Simulation summary

With r²SCAN, we obtain for the (170) surface of Sc2MoB5 (Cmcm) an E_surf of 2.79 J/m2.

With r2SCAN, against HSE06's band edges, we obtain for O on N's site in CaAlTiN3 (Cc) an EC − ED of 0.70 eV and a depth ΔE of the deepest defect level from the closer of Ec and Ev of 0.70 eV.